Simulation summary

Crystal & Symmetry & Case & Theory & Remark & Frequency of the lowest Γ-point optical mode (negative values denote imaginary frequencies) [cm-1] \\
\hline
AlScLa$_2$O$_6$ & P4/mmm & - & MACE-MPA-0 (machine-learned potential) & - & -94.83 \\
MgCdBaTeO$_6$ & F$\bar{4}$3m & - & PBEsol & - & -269.3 \\
TiOSe & F-43m & - & PBEsol & - & -148.2 \\
AlScYN$_3$ & Imm2 & - & LDA & - & -224.0 \\
SnSi$_3$O$_8$ & P$\bar{4}$ & - & MACE-MPA-0 (machine-learned potential) & - & 17.02 \\
C2Ge3Si7 & Cm & - & GFN1-xTB (tight binding) & - & -707.4 \\
MgZnSe2 & R3m & +0.75% biaxial strain in the (0001) plane & LDA & - & 52.81 \\
GeSi$_7$ & P$\bar{4}$3m & under biaxial strain of -1.5% in the (001) plane & PBE & - & 115.9 \\
Mo3InS3 & P63/m & - & r2SCAN & - & -101.8 \\
MoSSe & P$\bar{6}$m2 & under biaxial strain of -0.8% in the (0001) plane & PBE+D3(BJ) & - & 34.81 \\
AgBiS2 & R-3m & - & WC & - & 79.60 \\
CuPt-ordered Ga2PAs & R3m & on the lattice of Al2PAs & PBEsol & - & 69.65 \\
TaWMo2Se8 & Pmm2 & - & GFN1-xTB (tight binding) & - & 16.77 \\
Pb$_2$ZrBa$_3$O$_9$ & P$\bar{3}$m1 & - & MACE-MPA-0 (machine-learned potential) & - & -94.58 \\
PbSi5C3Ge3 & P3m1 & - & SevenNet-0 (machine-learned potential) & doubtful: it relaxed to a cell whose proportions differ from the given one's by over 8% & 33.60 \\
anatase titanium(IV) oxide & I4$_1$/amd & -3% biaxial (100) strain at constant perpendicular cell length & PBEsol & - & 92.05 \\